DFT results

We ran r2SCAN on HSE06 geometries on a complex of In on a lattice site and a single vacancy (InSi–VSi) in diamond cubic Si in Fd3̄m, #227 (-1 charge state, S = 1, nearly D3d) (remark: such values missed their lab check; not corrected for spin contamination) and found that its axial ZFS DSS from the spin-spin interaction alone is 222 MHz and its unsigned ZFS E value (electron spin dipolar term only) is 0.00 MHz. We ran optB88-vdW//rev-vdW-DF2 on the reaction Ni(acac)2* → Ni(CH3C(O)CC(CH3)O)(acac)* + H* on Al/Ni-terminated NiAl(110) precovered with 2.4 CH3 per nm² (1.64 nm² cell, acac: acetylacetonate) (remark: the same calculation in rev-vdW-DF2 missed its lab check on clean surfaces' barriers) and found that its intrinsic activation energy of the surface step, from the adsorbed reactant is 2.10 eV and its transition-state destabilisation relative to the clean surface, both energies referenced to the gas (positive = less stable) is 0.10 eV. When the elementary step AlBrI₃* + * → AlBrI₂* + I* on Al₃Ta(110) with Al termination is calculated with harmonic transition-state theory on optB88-vdW//rev-vdW-DF2 (remark: the same calculation in rev-vdW-DF2 missed its lab check on barriers; an earlier saddle may be higher), the lg(k_rev/s⁻¹) at 300 °C, site-normalised, unit coverages is 5.6. We ran r2SCAN with semicore states on a Ga atom (bonded to 5 O at 1.88 to 2.03 Å) in low-density non-crystalline InGaZnO₄ (mass density 4.75 g/cm³) (pristine structure from quench run 3) (remark: such values missed their lab check; a learned potential made the glass) and found that its ⁷¹Ga NMR quadrupolar coupling parameter C_Q is -15.7 MHz. We ran CCSD(T)//ωB97X-D3(BJ) on gaseous HfMeF (name: fluoro(methyl)hafnium) (remark: not checked against measurements; the spin-orbit correction may lower a closed shell slightly too much) and found that its ionisation energy (vertical) is 7.31 eV, its ionization energy (adiabatic) is 7.13 eV, its electron affinity (vertical) is 0.43 eV and its adiabatic electron affinity is 0.53 eV. When hydrogen interstitial (H_i) in a-In-Ga-Zn-O with In:Ga:Zn = 3:2:1 (defect charge +1, hydroxyl bridging Ga and Zn via its O, with bonds of 1.88 and 2.07 Å respectively, H to next O 2.27 Å) is calculated with r²SCAN (remark: a learned potential made the glass; this method's wavenumbers just missed their lab check), the harmonic O–H stretch wavenumber is 3699 1/cm, the r(O–H) is 0.969 angstrom and the Bader net charge on hydrogen is 0.59 e. When β-MgPd₃ (J ∥ [100] on (001), single crystal, Fuchs-Sondheimer-type diffuse surfaces with p = 0) is calculated with r2SCAN + a Boltzmann size-effect model (remark: not checked against measurements; its bulk resistivity comes from a calculation that missed its lab check), the ρ_film (5 nm, 295 K) is 16.5 micro-ohm cm, the ρ_film (10 nm, 295 K) is 12.8 micro-ohm cm and the ρ_film (20 nm, 295 K) is 10.6 micro-ohm cm. We ran r2SCAN+rVV10 on one He atom in SiOCN (amorphous, 11 at% H, model formula Si₄₀O₄₀N₁₈C₁₀H₁₄) (lowest-energy interstitial site of one cell, centre 2.91 Å from the nearest pristine host atom, shortest contact with the host He···H 2.92 Å, static configuration) (remark: the glass is a bond-switching model) and found that its harmonic vibrational frequency of the guest's highest mode with the glass atoms frozen is 70 1/cm and its harmonic wavenumber ν̃ of the 2nd highest guest mode in a rigid glass matrix is 70 1/cm. We ran HSE06 ΔSCF on r2SCAN+rVV10 geometries on a surface N atom (bonded to 2 H and Si, and to Hf of the adsorbate; donating 2 H bonds to N; level with the adsorbate-free surface's top heavy atom; one of 2 alike) beside the adsorbed product of the step Hf-N-H* + AlMe3 → Hf-N-AlMe2* + CH4 (earlier: HfCl4 binds at N-H and loses Cl as HCl, then NH3 replaces the grafted group's Cl with NH2, releasing HCl (three times)) on β-Si3N4(0001) with 6.0 NH2 and 6.0 NH per nm² (coverage 0.67 per nm²) (remark: its lab check passed, but had no case like this; the product may have lower forms) and found that its N 1s binding energy (referenced to the vacuum level of the adsorbate-free surface, calibrated to one measured line) is 401.92 eV and its ΔBE(N 1s) vs. the substrate peak is 1.48 eV. We ran PBE0-D3(BJ) on r2SCAN+rVV10 geometries on the reaction Si-CH3 + H2 → Si-H + CH4 of one molecule with one Si-CH3 bond in organosilica glass (SiCOH) with Si:CH3 = 3:1 (model composition Si₃₀C₁₀O₅₅H₃₀) (a single 1.83 Å bond, picked for its low product energy, between the attacked Si (bound to 3 O, 1 C) and the leaving C (bound to 3 H, 1 Si, angles to the bond 110°, 111°, 112°)) (remark: the same calculation in r2SCAN+rVV10 missed its lab check on reaction energies; the glass is a bond-switching model) and found that its ΔE_rxn (vs. free molecule + empty glass, by-product removed to the gas phase, negative = favourable) is -0.17 eV. When the gas-phase reaction SbEt3 + HF → SbEt2F + C2H6 is calculated with ωB97M-V//PBE0-D3(BJ) (remark: not checked against measurements; the barrier from the reactants' complex may be much higher), the Δ‡H (one step, 298 K, from separated reactants) is 124.7 kJ/mol, the activation Gibbs energy ΔG‡ at 298 K and 1 bar for a single step, with separated reactants as the zero of energy is 166 kJ/mol, the activation Gibbs energy ΔG‡ at 500 K and 1 bar for a single step, with separated reactants as the zero of energy is 194 kJ/mol and the activation Gibbs energy ΔG‡ at 700 K and 1 bar for a single step, with separated reactants as the zero of energy is 222 kJ/mol. When the gas-phase ion-pair formation e⁻ + Sb(NH2)3 → Sb(NH2)2⁺ + NH2⁻ + e⁻ is calculated with CCSD(T)//ωB97X-D3(BJ) (remark: not checked against measurements), the thermochemical threshold at 0 K is 8.66 eV. We ran LDA on r2SCAN+rVV10 geometries on an MFM capacitor at 0 V (ferroelectric: tetragonal P4mm KNbO₃ (001), both electrodes: Ag (001)) (17 cation planes thick, ending in NbO2, fcc Ag strained to fit the film, abrupt single-domain model, polarity named as it started) (remark: not checked against measurements; the film lost most of its polarization as it relaxed; sensitive to the k-mesh; carriers spilled into the film in r2SCAN+rVV10, so barriers and fields reflect a pinned band edge, not the interface; rough, as the potential in the film isn't linear) and found that its out-of-plane electric field E_film (negative if opposed to the polarization P) is 0.1 MV/cm. We ran HSE06 + one-dimensional multiphonon theory on N-site Si (SiN) in hexagonal GaN (spin state with total moment 1 μB for defect charge +2 and 2 μB for defect charge +1, metastable form of the defect at charge +1) (remark: it has rearranged away from the named sites; one charge is never the lowest (negative U); the same atoms are lower as another defect; from an extrapolated curve; such values missed their lab check badly, and real capture can be far faster) and found that its electron capture cross section by direct multiphonon emission at 300 K for the defect in charge state +2 is 7e-14 cm², its electron capture cross section by direct multiphonon emission at 150 K for the defect in charge state +2 is 1.5e-13 cm², its electron capture cross section by direct multiphonon emission at 450 K for the defect in charge state +2 is 4.2e-14 cm², its Cn (300 K, direct multiphonon capture, defect charge q = +2 before capture) is 1.8e-06 cm³/s and its Eσ for electron capture near 300 K, initial charge state q = +2 is -0.03 eV. When vanadium-site W (W_V) in VN in P6̄m2, #187 is calculated with PBEsol on r2SCAN geometries (remark: not checked against measurements), the W impurity formation energy, referenced to bulk W and bulk V is 1.24 eV. When Mn diffusion along the coincidence interface of Cu(111) with Si-terminated 3C-SiC(111) (13:9 supercell match, relative rotation 13.9°, with the strain (-1.4% and -1.4%) applied to SiC) is calculated with r²SCAN (remark: this method missed its lab check; an idealized interface), the energy change on segregation from the lowest-energy site in bulk Cu (negative if energetically favourable) is -0.31 eV. When a complex of a C-site vacancy and a C-site vacancy (VC–VC) in 4H-SiC in P6₃mc, #186 (4H polytype, charge +1, spin 1/2, on the hexagonal site of C and the quasi-cubic site of C, about Cs symmetry, nucleus: Si with 3 C at 1.87 to 1.91 Å and 1 Si at 2.62 Å, with the most spin, mean of 2 alike) is calculated with PBEsol on HSE06 geometries (remark: the isotropic part lacks core polarization), the ²⁹Si Fermi contact term is -196 MHz and the ²⁹Si anisotropic hyperfine parameter b (with A∥ = a + 2b) is -26.6 MHz. When a Zn atom (bonded to 5 O; 3.94 Å from the defect) at interstitial H (charge +1; as a hydroxyl; nearest metals Ga at 2.5 Å, Ga at 2.6 Å, In at 2.9 Å, In at 3.3 Å and Zn at 3.5 Å) in a-In–Ga–Zn–O with cation ratio In:Ga:Zn = 1:3:2 is calculated with r²SCAN (remark: not checked against measurements; a learned potential made the glass; without the cell's charged background, about 0.2 eV higher per unit of positive charge; with the core hole its sign may differ), the initial-state Zn 1s binding energy relative to the average for zinc in the defect-free film is -0.39 eV and the initial-state chemical shift of the Zn 1s XPS binding energy from the same atom's defect-free value is 0.02 eV. When Si on Al's site at the antiphase boundary on (110) in RuAl in Pm-3m (with a shift of 1/2[1-11], after sliding sideways from the ideal structure) is calculated with RPBE on r2SCAN geometries (remark: not checked against measurements), the ΔE_seg (site adjacent to the fault plane, nearest position, negative = segregation favored) is 0.230 eV and the E_seg at the most stable site near the fault, negative for binding is 0.023 eV. We ran detailed balance with unit sticking on optB88-vdW//rev-vdW-DF2 on C2H2 adsorbed on Si-terminated hexagonal MoSi2(10-11) (remark: the same calculation in rev-vdW-DF2 missed its lab check on binding energies) and found that its log10 of the rate constant for desorption in s⁻¹ at 200 °C is -10.2, its log10 of the rate constant for desorption in s⁻¹ at 300 °C is -5.4 and its log10 of the rate constant for desorption in s⁻¹ at 400 °C is -2.0. When gaseous SeI2 (name: selenium diiodide) is calculated with CCSD(T)//ωB97X-D3(BJ) (remark: not checked against measurements), the ionisation energy (vertical) is 8.48 eV, the ionization energy (adiabatic) is 8.52 eV and the adiabatic electron affinity is 2.42 eV. We ran r2SCAN+rVV10 on trimethyl(pyrrolidino)silane adsorbed on Si0.5Ge0.5(100)-(2×1), with one H on each dimer atom (molecular adsorption, coverage 0.82 nm⁻²) (remark: one random arrangement of the alloy) and found that its d_min(N_ads···H_surf), nonbonded is 2.30 angstrom. When the gas-phase dissociative electron attachment e⁻ + dmbd → CH3C(CH2)C(CH)CH3 + H⁻ (parent molecule: 2,3-dimethyl-1,3-butadiene) is calculated with PBE0-D3(BJ)//ωB97X-D3(BJ) (remark: not checked against measurements), the thermochemical threshold at 0 K is 4.02 eV. When adsorbed CH₂CCHCCH on Mo(111) is calculated with r2SCAN+rVV10//rev-vdW-DF2 (remark: the same calculation in rev-vdW-DF2 missed its lab check on binding energies), the harmonic-oscillator adsorption free energy at 10 Pa, 200 °C is -4.30 eV, the harmonic-oscillator adsorption free energy at 10 Pa, 300 °C is -3.98 eV and the harmonic-oscillator adsorption free energy at 10 Pa, 400 °C is -3.65 eV. When an N vacancy near the interface of Al2O3 on Al0.25Ga0.75N(0001) (1.5 Å into the Al0.25Ga0.75N from interface 1, the Ga face, (0001), of Al0.25Ga0.75N against Al2O3, at a site bonded to 1 Al + 3 Ga) is calculated with HSE (remark: one site in one model), the total spin magnetisation in charge state -2 is 1 Bohr magnetons, the shortest Al-Ga distance across the vacancy in charge state -2 is 2.73 angstrom and the maximum on-site spin moment from Hirshfeld partitioning, on Ga, charge state -2 is 0.22 Bohr magnetons. We ran TASK on r2SCAN geometries on InGaZnO₄ in the R3m structure with 25% Ta occupancy of the Zn positions (dopant density 3.1×10²¹ cm⁻³) (gallium and zinc occupying different crystal layers, neutral dopant superlattice, r2SCAN cell parameters of the undoped host, site symmetry m (Cs), SOC excluded) (remark: the same calculation in HSE06 missed its lab check; another form is close in energy, and other methods may prefer it; dopant states pin the Fermi level, so the carrier count is an estimate) and found that its Burstein–Moss shift ΔEBM (undoped host, rigid bands, same electron concentration) is 2.366 eV, its optical mass for the same number of electrons added to the frozen bands of the undoped host is 0.721 m_e and its unscreened plasmon energy of the undoped host at matched electron density in the rigid-band approximation (RBA) is 3.04 eV. When Cu at an Ta site in a-Ru₃₇Ta₃₇N₂₆ (average over sites) is calculated with PBEsol on r2SCAN geometries (remark: not checked against measurements; a learned potential made the glass; some hops don't start from their lowest state; only 2 sites gave a value; sites were chosen for an easy hop of the host's atom), the barrier to jump into a neighbouring Ta vacancy is 0.32 eV. When the reaction 1/2 F2(g) → F(surface) on initially bare Ir(111), after adsorbing 5.2 F per nm² (0.76 nm² cell) is calculated with rev-vdW-DF2//r2SCAN+rVV10 (remark: r2SCAN+rVV10 missed its lab check), the coverage-averaged reaction energy, 0 → this coverage is -2.43 eV and the ΔEr averaged over the coverage interval starting at 3.9 nm⁻² and ending at this coverage is -2.40 eV. We ran r²SCAN on Ru segregant at the N-terminated Cu(111)/WC-type TaN(0001) coincidence interface (solute on an Cu site, 2.9 Å from the interface, 0.66 nm²/solute, 4:3 matched surface cells, rotated 30°, TaN strained by -0.6%/-0.6%) (remark: not checked against measurements; an idealized interface, with no sites tried inside the TaN) and found that its segregation energy ΔE_seg from a bulk Cu substitutional site (negative if bound) is 0.14 eV. When a single Mo adatom on a MoSe₂ monolayer is calculated with transition-state theory on rev-vdW-DF2 with r2SCAN+rVV10's prefactor (remark: the same calculation in r2SCAN+rVV10 missed its lab check on barriers; assumes that the spin changes freely along the path; functionals disagree on its spin), the hop frequency per pathway in the easiest direction at 25 °C is 2.3e+07 s⁻¹, the hop frequency per pathway in the easiest direction at 100 °C is 2.4e+08 s⁻¹, the hop frequency per pathway in the easiest direction at 250 °C is 3.3e+09 s⁻¹ and the hop frequency per pathway in the easiest direction at 400 °C is 1.4e+10 s⁻¹. We ran ωB97X-D3(BJ) on gaseous InH2(NiPr2) (name: (diisopropylamido)dihydridoindium) and found that its ZPE is 5.661 eV. When adsorbed CH₃CHC(O)CHCHCHCH on Rh(111) is calculated with rev-vdW-DF2 (remark: this method missed its lab check), the ΔEf (vs. CH₄(g), H₂O(g), H₂(g)) is 5.50 eV.